First-principles data

PET-OMAD-S (machine-learned potential) gives Sc4AsTeSe3 (P-1) (P-1 order with 39% unlike pairs) an E$_{form}$ of -1.51 eV/atom.

SevenNet-l3i5 (machine-learned potential) gives Co4Mn3 (R-3m) (remark: without LO-TO splitting) a highest Γ-point phonon frequency of 450 cm⁻¹.

r²SCAN gives YZnSn (P63/mmc) a unit-cell edge length a of 4.453 angstrom, a lattice constant c of 16.18 angstrom, a ρ of 6.526 g cm⁻³ and an average nearest-neighbor distance ⟨d$_{NN}$⟩ of 2.806 angstrom.

rev-vdW-DF2 predicts that ZrTeSe$_4$ (C2/m, no. 12) (ε$_{biax}$ = +3% in the (100) plane) has a strain energy of 14.95 meV per atom and an average in-plane stress (σ$_{xx}$ + σ$_{yy}$)/2 (tensile > 0) of 2.913 GPa.

r²SCAN gives Cu$_3$Bi (P6$_3$/mmc, no. 194) (lattice parameters set to Cu$_3$Sn values) a density of states N(E) averaged over approximately E$_F$ ± 0.2 eV of 0.254 states/eV per atom.

GGA-PBEsol predicts that Ni$_5$Si (C2/m, no. 12) has an E$_{form}$ of -0.33 eV/atom.

GFN1-xTB (tight binding) gives MoCo$_3$Si$_4$ (R3, no. 146) (ε$_{biax}$ = +1% in the (0001) plane) a cell volume per atom of 13.1 A^3/atom.

rev-vdW-DF2 predicts that SnSe2 (R-3m) has a directional harmonic mean hole mass ⟨1/m$_h$*⟩⁻¹ of 0.926 m_e.

GGA-PBEsol gives Lu$_3$HfZn$_2$Al$_6$ (R3m, no. 160) an E$_{form}$ of -0.44 eV/atom.

r²SCAN gives Pb$_2$CdTe$_3$ (I4/mmm, no. 139) (lattice parameters set to Hg$_2$CdTe$_3$ values) a density of states N(E) averaged over approximately E$_F$ ± 0.2 eV of 0.127 states/eV per atom.

r²SCAN gives Ru$_3$CuCo$_3$ (R3m, no. 160) (remark: doubtful) an E$_{form}$ of 0.21 eV/atom.

HSE06+BSE gives MnSn$_3$O$_8$ (R$\bar{3}$m, no. 166) an E$_B$ of the lowest-lying direct exciton of 1.185 eV and an energy of the first bright exciton of 2.049 eV.